crystal, space group, system, theory, remark, result
SnMnCu2(001) slab, Cmcm, 8.6 Å thick layer, WC, doubtful, spin polarisation near the Fermi level -14.92 %
PtCo, -, "thin (110)-oriented layer, roughly 11 Å in thickness, outermost Pt sites occupied by Si", DFT (PBEsol), doubtful, spin polarisation near the Fermi level -57.23 %
half-Heusler NiMnSb, F-43m, "(110) surface, 10.3 Å film", DFT-LDA, "doubtful: the average over energy may be far from the value at the Fermi level itself, and can even change the other way", spin polarisation near the Fermi level 62.85 %
NiCo2Nb, P4/mmm, -, DFT-LDA, "doubtful: the average over energy may be far from the value at the Fermi level itself, and can even change the other way", spin polarisation near the Fermi level -23.79 %
L10 PtFe(110) slab, P4/mmm, 7.6 Å thick layer, DFT (PBEsol), doubtful, spin polarisation near the Fermi level -52.90 %
Co3CrO8, R-3m, "two-dimensional structure, thickness of 2 layers", DFT-LDA, "doubtful: differences from other cells or methods may come from unequal k-meshes, smearings or other settings", spin polarisation near the Fermi level -11.71 %
PdPtFe2(110) slab, Pmmm, 8.7 Å thick layer, DFT (PBE), doubtful, spin polarisation near the Fermi level -56.37 %
Ce2O3, P-3m1, -, DFT (PBEsol), -, spin polarisation near the Fermi level 93.31 %; largest spin moment on one atom 0.888 μB
CoRh(11-20) slab, P-6m2, 7.9 Å thick layer, DFT (PBEsol), -, spin polarisation near the Fermi level -23.50 %; largest spin moment on one atom 2.014 μB
Re2GaCsO6, P4/mmm, "nitrogen dopant on an oxygen site (N_O) (4-fold site), 8.33% N substitution", DFT (PBEsol), doubtful, spin polarisation near the Fermi level -13.51 %; net spin moment of the cell 1.154 μB; largest spin moment on one atom 0.316 μB
VSe2, -, two-dimensional structure, DFT (r2SCAN), "doubtful: the average over energy may be far from the value at the Fermi level itself, and can even change the other way", spin polarisation near the Fermi level 69.13 %
Cu2NiPt(010) slab, Cm, 7.9 Å thick layer, BLYP, doubtful, spin polarisation near the Fermi level -52.49 %